DFT results

| Compound | Space group | Functional | V/N [Å^3/atom] |
|---|---|---|---|
| ordered MgS0.5Se0.5 | R3m | PET-OMAD-S (machine-learned potential) | 24.3 |
| PbGeO2 | Cmc21 | GGA-PBE | 17.5 |